First-principles data

| Compound | Space group | Case | Functional | Remark | Result |
|---|---|---|---|---|---|
| near-interface interstitial H atom in the Al2O3-on-Al0.25Ga0.75N(0001) stack | - | 1.4 Å into the amorphous Al2O3 from interface 1, the Ga face, (0001), of Al0.25Ga0.75N against Al2O3, bonded to 1 H at charge +1, bonded to 1 Al + 1 Ga at charge -1, Fermi level at the VBM of Al0.25Ga0.75N, against H2 molecules | HSE06 hybrid DFT | one site in one model; its depth differs with its charge; not checked against measurements | formation energy for a defect charge of -1 4.15 eV |
| CHNC(CH3)NC adsorbed on the Ru (0001) facet | - | - | r2SCAN+rVV10//rev-vdW-DF2 | the same calculation in rev-vdW-DF2 missed its lab check | formation energy referenced to gas-phase CH4, NH3 and H2 4.88 eV |
| atomic Al adsorbed on Al-terminated Al3Ta(110) | - | - | RPBE//rev-vdW-DF2 | the same calculation in rev-vdW-DF2 missed its lab check | formation energy relative to Al(s) 0.25 eV |
| CH3C adsorbed on the Pt (111) facet | - | - | rev-vdW-DF2 | this method missed its lab check | formation energy with CH4(g) and H2(g) as reference states 0.78 eV |
| cyclo-CH2CH2CHCHCH adsorbed on Mo(111) | - | - | rev-vdW-DF2 | this method missed its lab check | formation energy with CH4(g) and H2(g) as reference states 3.43 eV |
| SiC adsorbed on Si-terminated NiSi2(111) | - | - | r2SCAN+rVV10//rev-vdW-DF2 | the same calculation in rev-vdW-DF2 missed its lab check | formation energy referenced to gas-phase CH4, SiH4 and H2 3.17 eV |
| TiN | Fm-3m | neutral vacant nitrogen site (VN) | RPBE on r2SCAN geometries | not checked against measurements | E_form vs. N2 2.05 eV |
| O interstitial in an amorphous In-Zn mixed oxide (In:Zn = 1:1 by moles of metal) | - | at a site where it rests at charge 0 as a peroxide ion, with O bonded to Zn at 2.01 Å, Zn at 2.09 Å, In at 2.22 Å, and O bonded to In at 2.15 Å, In at 2.46 Å, Fermi level at the conduction band minimum, against ½O2 | HSE06 hybrid DFT | a learned potential made the glass; not checked against measurements, and a related check on crystals missed; one site in one model | energy of formation for charge state 0 0.83 eV; energy of formation for charge state -2 -0.75 eV |